{"formula": "Mo2SSe2Te", "case": "nanosheet", "xc": "HISS", "remark": "doubtful", "IP [eV]": 5.48}
{"formula": "BaIr", "sg": "No. 194", "case": "neutral iridium vacancy (VIr) (site 1 of 2), 32-atom cell, Ir-rich growth conditions", "xc": "BLYP", "remark": "doubtful: it includes the strain energy of another functional's geometry", "formation enthalpy [eV]": 1.86}
{"formula": "BaHg2", "sg": "Imma", "case": "Ga substituting for Hg, 1 in 16", "xc": "r2SCAN meta-GGA", "unit-cell edge length a [Å]": 5.158, "lattice constant b [Å]": 8.187, "lattice constant c [Å]": 8.872, "mean dopant–neighbour distance over the 10 closest atoms [Å]": 3.362, "atomic volume change ΔΩ/Ω0 [%]": -0.856}
{"formula": "InGaN2", "sg": "No. 38", "case": "neutral indium antisite on the gallium site (InGa) (site 1 of 2), 32-site supercell, all Δμ = 0 relative to the elemental phases", "xc": "HSE06 hybrid DFT", "formation enthalpy [eV]": 1.28}
{"formula": "Pb2O3", "case": "slab cut parallel to the (001) plane, thickness ~9 Å, Si replacing the outermost Pb atoms", "xc": "DFT (PBEsol)", "IP [eV]": 5.88}
{"formula": "CuBiO3", "sg": "No. 14", "case": "(001) surface plane, 4.2 Å thick film", "xc": "DFT (PBEsol)", "IP [eV]": 5.32}
{"formula": "Pd2Te3", "sg": "No. 166", "xc": "DFT (PBEsol)", "E_form [eV atom⁻¹]": -0.35}
{"formula": "Au2AgCuIn2", "sg": "P-4m2", "case": "neutral H interstitial, 24-atom cell, from the pure elements", "xc": "DFT (PBEsol)", "formation enthalpy [eV]": 0.73}
{"formula": "InGa2Al2P5", "sg": "I-4m2", "case": "(100) surface, 7.8 Å film", "xc": "r2SCAN+D3(BJ)", "remark": "doubtful: it includes the strain energy of another functional's geometry", "surface energy σ [J/m^2]": 1.05}
{"formula": "CoNi", "sg": "P-6m2", "case": "(11-20) surface, 6.1 Å film", "xc": "DFT (PBEsol)", "electronic DOS in a window of about ±0.2 eV centered on the Fermi energy [states/eV per atom]": 1.375, "spin polarization ratio near the Fermi energy [%]": -78.97, "largest on-site spin moment [μ_B]": 1.951}
{"formula": "SrMg5Y4", "sg": "No. 123", "case": "neutral magnesium vacancy (VMg) (site 3 of 3), 40-atom supercell", "xc": "DFT-LDA", "electronic DOS in a window of about ±0.4 eV centered on the Fermi energy [states/eV per atom]": 1.098}
{"formula": "γ-GaSe", "case": "molybdenum at the selenium position (MoSe) (site 2 of 2), sublattice concentration 1/14", "xc": "r2SCAN+rVV10", "energy of substitution [eV]": 5.21}